Simulation summary

low-density a-InGaZnO4 (ρ = 4.75 g/cm³), Zn atom (bonded to 4 O; 3.52 Å from the defect) at interstitial H (charge -1; as H on metal; nearest metals Ga at 1.6 Å, In at 2.2 Å, Zn at 3.5 Å, Zn at 3.8 Å and In at 4.0 Å) by r2SCAN (remark: not checked against measurements; a learned potential made the glass; usually not the lowest form at this charge; without the cell's charged background, about 0.2 eV higher per unit of positive charge; with the core hole its sign may differ) -> Zn 1s XPS binding energy shift (initial-state approximation) referenced to the mean of all Zn sites in the defect-free film 0.15 eV, initial-state chemical shift of the Zn 1s XPS binding energy from the same atom's defect-free value -0.11 eV